- WRu$_2$Ga(110) (space group P4/mmm), 8.4 Å slab: r²SCAN work function Φ 4.84 eV
- Cu$_8$Al$_3$(100) (space group C2/m), 8.0 Å slab: GGA-PBEsol work function Φ 4.50 eV
- Zr$_2$S$_3$(11$\bar{2}$0) (space group R$\bar{3}$), 9.2 Å slab: GGA-PBEsol work function Φ 4.75 eV
- ZrS$_2$, P substituting for S (PS) in a sheet, 1 out of 24: r2SCAN+rVV10 (remark: doubtful) work function Φ 6.70 eV
- RhPdZnAl(110) (space group P4mm), 4.3 Å slab: HSE (remark: doubtful) work function Φ 4.64 eV
- CdBiSb(11$\bar{2}$0) (space group P3m1), 12.8 Å slab: GGA-PBEsol work function Φ 4.30 eV
- Ti$_3$GeC(110) (space group Cmcm), 6.0 Å slab: HSE work function Φ 3.51 eV
- Mn$_6$Co$_5$Ni(001) (space group Immm), 12.0 Å slab: HISS work function Φ 4.09 eV
- RhPt$_8$Pd$_2$(001) (space group C2/m), 5.9 Å slab: GGA-PBEsol work function Φ 5.12 eV
- La5Se4S (space group I4/mmm), (110) surface, 9.0 Å film: r²SCAN work function Φ 2.18 eV
- Ba4Rh2AuZn (space group P-6m2), (11-20) surface, 4.5 Å film: r²SCAN work function Φ 2.50 eV
- TaNi2Te2 (space group Pnma), sheet, 2 layers: HSE06+D3(BJ) work function Φ 4.54 eV